Calculated properties

When Ba2HfZrO6 (Fm-3m) (-1% biaxial strain in the (001) plane) is calculated with DFT-PBEsol, the electron effective mass is 0.46 mₑ.